First-principles data

At the harmonic transition-state theory on RPBE//rev-vdW-DF2 level, the reaction NH3* + Br* → NH2* + HBr* on Mo(321) precovered with 6.3 Br per nm² (slab cell with a surface area of 1.11 nm²) shows a log10 of the reverse rate constant in s⁻¹ at 300 °C, per site at unit coverages of 4.7.
According to harmonic transition-state theory on r²SCAN+rVV10//rev-vdW-DF2, the reaction Ru(EtCp)2* + O* → Ru(cyclo[C(CH2CH2)CHCHCHCH])(EtCp)* + OH* on Ru(10-11) (remark: the same calculation in rev-vdW-DF2 missed its lab check on barriers; an adsorbate's ring lies on the surface, and has nearly left its metal) has a log10 of the reverse rate constant in s⁻¹ at 300 °C, per site at unit coverages of -19.2.